DFT results

## a-InGaZnO₄ at a low density of 4.75 g/cm³, Zn atom (bonded to 3 O; 3.58 Å from the defect) at interstitial H (charge -1; as a hydroxyl; nearest metals Zn at 2.4 Å, In at 2.7 Å, In at 2.8 Å, Zn at 2.9 Å and In at 2.9 Å)
HSE06 on r2SCAN geometries results
remark: such values missed their lab check; a learned potential made the glass; metals trap two of the electrons, and in HSE06 such forms are almost never as stable as charge +1; includes a lasting rearrangement of the glass
⁶⁷Zn quadrupole coupling constant (C_Q): 54.8 MHz